Crystal & Case & Method & Remark & Result \\
\hline
isolated slab with 5 metal-atom layers built from bulk ferroelectric Pca21 ZrO2 in the (111) orientation & polar axis [001], adsorbates: F⁻ (positive face) and H⁺ (negative face), 1 each per 46 Å² & r2SCAN on r2SCAN+rVV10 geometries & not checked against measurements; sensitive to the arrangement of H & vacuum-level shift on going from the negatively to the positively polarised face 1.13 eV \\
otherwise H-covered 4H-SiC(0001) with bilayer steps & reaction H(g) + F* → HF(g) (abstraction by a radical) at a surface C atom at a step's edge, a neighbouring C bears H, 2.62 nm² cell & ωB97M-V//r2SCAN+rVV10 with a CCSD(T) cluster correction & not checked against measurements & binding energy before reaction (negative if bound) 0.02 eV; ΔE_rxn from the separated reactants to the separated products -1.84 eV; ΔE_rxn from the separated reactants to the adsorbed products, prior to desorption -2.00 eV; desorption energy of the gaseous product 0.16 eV \\